Calculations on the reaction [C5H9O2]* + HfCl4 → Cl* + [C5H9O2]HfCl3* at a full inhibitor layer of pivalic acid (bound by tBuCOOH → C5H9O2* + ½ H2; 3.8 per nm²) on pristine Ru(0001) (1.57 nm² cell) with r2SCAN+rVV10 (remark: not checked against measurements; the top may be a constrained point on the way into the layer) yield an E_TS relative to the separated reactants of 0.43 eV. Calculations on the reaction [C4H10O3P]* + Ru(dmbd)(CO)3 → [C4H10O3P]Ru(dmbd)(CO)2* + CO (Ru(dmbd)(CO)3 = tricarbonyl(2,3-dimethylbutadiene)ruthenium) at a full inhibitor layer of butylphosphonic acid (bound by BuPO3H2 + OH* → PC4H10O3* + H2O; 3.4 per nm²), less one molecule per cell, on amorphous SiO₂ with 4.1 OH per 100 Å² of surface (1.45 nm² cell) with rev-vdW-DF2//r2SCAN+rVV10 (remark: not checked against measurements; a higher saddle may lie on the way; an unconfirmed saddle; one patch of a glass that a learned potential made; the reference layer relaxed to a lower form; the slab has a lower form) yield an E_TS relative to the separated reactants of 1.02 eV and a surface reaction barrier starting from the adsorbed state of 1.74 eV.